Simulation summary

Within r2SCAN meta-GGA, the (112) facet of Si<sub>2</sub>BAs in I-42d (terminated by BAs over Si, from the bulk band edges) is found to have a valence band maximum below the vacuum level of 5.13 eV. Within r2SCAN meta-GGA, the (120) facet of wurtz-stannite CdAg<sub>2</sub>SiS<sub>4</sub> (terminated by Ag over S, Cd (out of CdS), S (out of CdS) and S, from the bulk band edges) is found to have a valence band maximum below the vacuum level of 5.56 eV. Within r2SCAN meta-GGA, the (102) facet of Be<sub>3</sub>ZnO<sub>4</sub> in I-42m (terminated by O over ZnBe<sub>3</sub>O<sub>2</sub>, from the bulk band edges) is found to have a valence band maximum below the vacuum level of 6.82 eV. The (100) facet of In<sub>2</sub>Ba<sub>2</sub>O<sub>5</sub> in Pmm2 (terminated by In<sub>2</sub>O<sub>3</sub> over Ba<sub>2</sub>O<sub>2</sub>, from the bulk band edges) was studied in r2SCAN meta-GGA, where its valence band maximum below the vacuum level equals 5.07 eV. The (001) facet of MoPrO<sub>4</sub>Br in P-1 (terminated by Br over O, from the bulk band edges) was studied in HSE06 hybrid DFT (remark: 4f levels left out), where its valence band maximum below the vacuum level equals 8.12 eV. Within r²SCAN+rVV10, the (100) facet of ordered CdTe<sub>0.2</sub>S<sub>0.8</sub> in I-4m2 (terminated by Cd<sub>5</sub>TeS<sub>4</sub> over Cd<sub>5</sub>TeS<sub>4</sub>, from the bulk band edges) is found to have a valence band maximum below the vacuum level of 5.68 eV. The (100) facet of VSnAgO<sub>5</sub> in C2/c (terminated by O over O and AgSnVO, from the bulk band edges) was studied in HSE06 hybrid DFT, where its valence band maximum below the vacuum level equals 7.38 eV. Within r2SCAN meta-GGA, the (100) facet of Ta<sub>2</sub>O<sub>5</sub> in Pbam (terminated by O over Ta, from the bulk band edges) is found to have a valence band maximum below the vacuum level of 7.30 eV. Within HSE06 hybrid DFT, the (101) facet of AgBaSeF in P4/nmm (terminated by Se over AgF, from the bulk band edges) is found to have a valence band maximum below the vacuum level of 5.35 eV. The (10-10) surface of Tb3WO6(BO3) in P63 (ending in O over O and O, from the bulk band edges) was studied in HSE06 hybrid DFT (remark: 4f levels left out), where its valence band maximum below the vacuum level equals 8.19 eV. Within HSE06 hybrid DFT, the (11-1) facet of SnCdCu<sub>2</sub>Te<sub>3</sub>S in Cm (terminated by half a plane of Cd over S, from the bulk band edges) is found to have a valence band maximum below the vacuum level of 5.60 eV. Within r²SCAN+rVV10, the (0001) facet of HgAs<sub>2</sub> in P-3m1 (terminated by Hg over As, from the bulk band edges) is found to have a valence band maximum below the vacuum level of 4.71 eV.